DFT results

crystal  space group  system  experiment  functional  remark  theoretical smallest direct gap [eV]
Sc2GaN3  P-3m1  (10-10) face, 10.9 Å thick layer  -  HSEsol  -  2.181
ordered InSe0.75S0.25  Pm  nanosheet, 2 layers thick  -  PBE+D3(BJ)  -  1.168
BiSbTe2Se  R3m  nanosheet, 2 layers thick  -  HSE06@PBE  -  0.741
ZnHgBeTe3  Cm  (010) face, 6.4 Å thick layer  -  HSE06@PBE  -  2.298
Rh2O3(II)-type In2O3  -  -  In2O3 (cubic, Ia-3): band gap = 2.8 eV  DFT-PBEsol  -  0.962
hexagonal diamond Si  P63/mmc  -  Si (Fd-3m): smallest direct gap = 3.4 eV (300 K)  HSE06@PBE  -  1.681
ZrSiC2  R3m  (11-20) face, 9.9 Å thick layer  -  DFT-HSE06  -  1.595
WMoO4  Cm  sheet, 1 layer  -  PBE+D3(BJ)  -  1.742
ordered Mg0.5Cd0.5Se  P3m1  -  -  HSE06@PBE  -  2.109
WS2  P63/mmc  -  smallest direct gap = 1.98 eV (300 K, A exciton transition energy, exciton binding not added)  DFT (LDA)  -  1.810
Sn3Se2S4  P-1  nanosheet, layer number N = 1  -  PBEsol+D3  -  1.514
AlBN2  Pmc21  (010) face, 15.0 Å thick layer  -  HSE06@PBE  -  3.339
Si3H  -  nanosheet  -  DFT-PBEsol  -  1.748
Sn2SeS3  P-3m1  -  -  HSEsol  -  1.924
alpha-PtO2  P-3m1  sheet, 1 layer  -  PBE0@PBE  -  4.485
NiPt3S4  Pmmm  (110) face, 6.0 Å thick layer  -  DFT-PBE  doubtful: the gap is so narrow that the bands may be crossed or inverted  0.122